reaction 1/2 [NiCl2]2(g) + 3/4 Si2H6(g) → NiSi(s) + 1/2 SiCl4(g) + 9/4 H2(g) | ωB97M(2) with measured sublimation enthalpies and rev-vdW-DF2's formation energy of the solid (remark: the same calculation in ωB97M-V missed its lab check) | ΔH<sub>rxn</sub>(298 K) -3.29 eV
O<sub>2</sub> interstitial in melt-quenched amorphous InGaZnO<sub>4</sub> (quench rate: 270 K/ps), charge 0, as a triplet O2 molecule, with O bonded to no metal, and O bonded to In at 2.59 Å | r2SCAN meta-GGA (remark: a learned potential made the glass) | r(O–O) 1.210 Å | highest harmonic wavenumber of the defect with the host atoms frozen 1529 1/cm | mean atoms-in-molecules (AIM) charge of that oxygen -0.07 e
aluminum nitride [P6<sub>3</sub>mc], substitutional As solute on the N site at the (0001) growth fault (I1), in the q = 0 charge state | r2SCAN meta-GGA | QTAIM charge of As in the site adjacent to the fault plane -2.30 e | d<sub>NN</sub>(As), site closest to fault plane 2.232 Å | net atomic charge of As from Bader analysis, far from the fault -2.31 e | nearest-neighbor distance of As far from the fault 2.228 Å | defect relaxation volume away from the fault, in the bulk-like region 17.8 Å3
aqueous cleavage of the B-N bond of B(OH)2-NHBH2 (a cluster model of boron nitride) by acid hydrolysis with H3O⁺, with 3 extra explicit water molecules and 1 M etchant, via an associative route | ωB97M-V/C-PCM//B3LYP-D4 (remark: this method missed its lab check; the change with temperature is unreliable; probably too high, as the hydronium must stay beside the bond) | lg(k/s⁻¹) per bond from Eyring theory at 80 °C and c(etchant) = 1 mol/L -5.1 | lg(k/s⁻¹) per bond from Eyring theory at 160 °C and c(etchant) = 1 mol/L -3.6
Li/V co-substituted wurtzite AlN with cation-site fractions of 4.17% Li and 4.17% V, unstressed, disorder represented by a single Al<sub>44</sub>Li<sub>2</sub>V<sub>2</sub>N<sub>48</sub> quasirandom cell | DFT (PBEsol) | c-axis longitudinal speed of sound under open-circuit conditions 10.23 km/s
(111) surface of platinum carrying 0.9 Br per nm² on the terrace, etch step *Pt + *Br → PtBr(g) (the Pt is an adatom, and takes Br from the terrace), A = 1.07 nm² per surface cell | r²SCAN+rVV10 (remark: not checked against measurements; its electronic state is in doubt; the open-shell product is less sure) | E<sub>des</sub>(product) 4.69 eV
3C-silicon carbide, W-on-Si substitution, most stable geometry for each charge state | r2SCAN meta-GGA (remark: not checked against measurements) | triply degenerate eigenvalue of the elastic dipole tensor (q = 0, > 0 for dilatation of the crystal) 11.3 eV
LaF3(0001), reaction LaH3* → La vacancy + LaH3(g) at a top La atom (originally bonded to 9 F), 1.33 nm² cell | HSE06-D3(BJ)//r²SCAN+rVV10 (remark: not checked against measurements) | E<sub>des</sub>(etch product) 6.66 eV